DFT results

Task: estimate the PET-OMat-S (machine-learned potential) result for a (111)-oriented Mn$_{2}$Rh$_{6}$B surface (Fm$\bar{3}$m) (4.5 Å film).
Answer: γ$_{surf}$ 1.80 J m⁻²

Q: What does PET-MAD-S 1.6 (machine-learned potential) give for a (0001)-oriented Mg$_{3}$Hf$_{3}$Zr surface (P6$_{3}$/m) (4.9 Å film)?
A: The γ$_{surf}$ is 1.35 J m⁻².

Task: estimate the PBEsol result for a (001)-oriented Ta$_{3}$WMo surface (C2/m) (11.1 Å film).
Answer: γ$_{surf}$ 3.58 J m⁻²

Task: estimate the WC result for the (100) surface of CoSi (P21/c) (7.6 Å film) (remark: doubtful: it includes the strain energy of another functional's geometry).
Answer: γ$_{surf}$ 2.68 J m⁻²

Q: What does PET-OMAD-S (machine-learned potential) give for a (101)-oriented MgZr$_{2}$As$_{2}$ surface (P4/mbm) (12.8 Å film)?
A: The γ$_{surf}$ is 1.65 J m⁻².

Task: estimate the PBEsol result for a (10$\bar{1}$0)-oriented Sc$_{6}$MnAs$_{2}$ surface (P$\bar{6}$2m) (18.7 Å film).
Answer: γ$_{surf}$ 1.19 J m⁻²

Task: estimate the r2SCAN result for a (001)-oriented Ir$_{2}$O$_{2}$F$_{3}$ surface (C2/c) (10.8 Å film).
Answer: γ$_{surf}$ 1.63 J m⁻²

Q: What does PET-OMat-S (machine-learned potential) give for the (110) surface of Cu2HfSe2Te (C2/m) (7.7 Å film)?
A: The γ$_{surf}$ is 0.44 J m⁻².

Q: What does HISS give for the (110) surface of Cu2SnSSe2 (Cmc21) (5.9 Å film) (remark: doubtful: it includes the strain energy of another functional's geometry)?
A: The γ$_{surf}$ is 0.41 J m⁻².

Q: What does HSE06 give for a (100)-oriented ZrIr$_{2}$In surface (I4/mmm) (4.3 Å film) (remark: doubtful: it includes the strain energy of another functional's geometry)?
A: The γ$_{surf}$ is 2.05 J m⁻².

Task: estimate the PBEsol result for a (101)-oriented Fe$_{4}$Pt$_{5}$Ni$_{4}$ surface (I4/m) (3.4 Å film).
Answer: γ$_{surf}$ 2.42 J m⁻²

Q: What does PBEsol give for the (100) surface of Mg2C3 (C2/m) (14.0 Å film)?
A: The γ$_{surf}$ is 1.80 J m⁻².